Crystal, Symmetry, Case, Functional, Lowest optical phonon frequency at Γ (imaginary shown as negative) [cm^-1]
CdMgS2, "P3m1, trigonal", -, PBE, 64.58
Ge2SbVO6, "Amm2, orthorhombic", -, PET-OMat-S (machine-learned potential), -154.1
Fe2CoPd, "P4/mmm, tetragonal", biaxially strained by -1.5% in the (001) plane, EAM (force field), 122.3
AlGa3N4, P3m1, -2.25% uniaxial strain along [11-20], GFN1-xTB (tight binding), 72.10